Task: estimate the r2SCAN+rVV10 result for Fe/Pt(111) (single adatom, B step, triangular microfacet) (remark: this method missed its lab check on metal adatoms; the slab's magnetism may be an artefact).
Answer: adsorption energy at the step's foot, from the free atom (negative if bound) -5.364 eV

Task: estimate the RPBE result for a single Rh atom adsorbed at an A-type, square-microfaceted step of Ag(111) (remark: the same calculation in r2SCAN+rVV10 missed its lab check on metal adatoms; the adatom is metastable, as it's lower once it enters or rearranges the surface).
Answer: adsorption energy at the step's foot, from the free atom (negative if bound) -3.170 eV